First-principles data

1. CsCl-type TiCo, uniaxial strain ∥ [111]: -2.25%, transverse dimensions constant: AM05 average DOS within approximately ±0.2 eV of the Fermi level 1.286 states/eV per atom, Fermi-surface average of vF 3.299 10⁵ m/s, spin polarisation near the Fermi level -1.97 %, largest local magnetic moment (spin contribution) 0.296 Bohr magnetons
2. BaCd2Sb2 in Cmc21, on the lattice of BaCa2Sb2: DFT-PBEsol (remark: doubtful) average DOS within approximately ±0.2 eV of the Fermi level 0.119 states/eV per atom
3. TiMoCoAl5 in P4/mmm, #123, +1.5% strain applied along the [100] axis: DFT-PBE average DOS within approximately ±0.2 eV of the Fermi level 0.722 states/eV per atom, strain energy Es 0.498 meV/atom, uniaxial stress (+ tensile, − compressive) 1.067 GPa
4. MoNi3Ge2Si2 in Pm, #6, in the CoNi3Ge2Si2 lattice: optB88-vdW average DOS within approximately ±0.2 eV of the Fermi level 0.465 states/eV per atom
5. ZrW2N3 in P-3m1: DFT-PBEsol average DOS within approximately ±0.2 eV of the Fermi level 0.430 states/eV per atom
6. Ni3Sn-type lanthanum trialuminide: DFT-PBEsol average DOS within approximately ±0.2 eV of the Fermi level 0.319 states/eV per atom
7. C15 CaAl2 in Fd-3m, at 0.5 GPa: DFT-PBEsol average DOS within approximately ±0.2 eV of the Fermi level 0.470 states/eV per atom, temperature of fusion (T_fus) 1478 K [lab value: CaAl2 (C15, Fd-3m) at ambient pressure: melting point = 1079 °C]
8. Zn3Bi2 in Pn-3m, #224: DFT-PBE (remark: doubtful) average DOS within approximately ±0.2 eV of the Fermi level 0.315 states/eV per atom
9. Cu3Ni in Pm-3m, #221: DFT-PBEsol average DOS within approximately ±0.2 eV of the Fermi level 0.528 states/eV per atom, Fermi-surface average of vF 4.887 10⁵ m/s
10. Nb3WS4Se4, freestanding sheet: DFT-PBE average DOS within approximately ±0.2 eV of the Fermi level 0.605 states/eV per atom
11. CoNi3Ge2Si2 in Pm, +4.5% biaxial strain in the (001) plane: PBE+rVV10L average DOS within approximately ±0.2 eV of the Fermi level 0.351 states/eV per atom
12. Zr2Ge2SeS in P4mm, #99: rSCAN (remark: doubtful) average DOS within approximately ±0.2 eV of the Fermi level 0.124 states/eV per atom
13. Sc2Ni2SnS in R3m, #160, -2% equibiaxial strain in (0001): DFT-PBEsol (remark: doubtful) average DOS within approximately ±0.2 eV of the Fermi level 0.154 states/eV per atom
14. CeN2 in Fm-3m, #225, under 6 GPa pressure: DFT-PBEsol average DOS within approximately ±0.2 eV of the Fermi level 0.876 states/eV per atom, Fermi-surface average of vF 3.352 10⁵ m/s
15. FeMnSSe in R3m, #160: DFT-PBE (remark: doubtful) average DOS within approximately ±0.2 eV of the Fermi level 0.451 states/eV per atom, spin polarisation near the Fermi level 54.30 %
16. Mg5In in P-62m, #189, +0.75% strain applied along the [0001] axis: DFT (LDA) (remark: doubtful) average DOS within approximately ±0.2 eV of the Fermi level 0.425 states/eV per atom